At the r²SCAN+rVV10 with HSE06 band edges level, a bilayer with TeO2 on top of SnS2 shows a CBO (TeO2 − SnS2) of 1.97 eV.
At the r²SCAN+rVV10 with HSE06 band edges level, R-3c ZnCO3(10-14) on I-42d CuBSe2(110) shows a VBO (ZnCO3 − CuBSe2) of -3.16 eV and a CBO (ZnCO3 − CuBSe2) of 0.331 eV.
According to r²SCAN+rVV10, Fm-3m LiBr(100) on Fddd RuAl2(111), fit 2 has an ideal work of separation of 0.473 J m-2, a shortest interfacial contact distance of 2.52 Å and an interface dipole of -0.830 eV.
According to r²SCAN with HSE06 band edges, Ge(001) contacted by Sc has an electron injection barrier of 0.0422 eV and a hole injection barrier of 0.610 eV.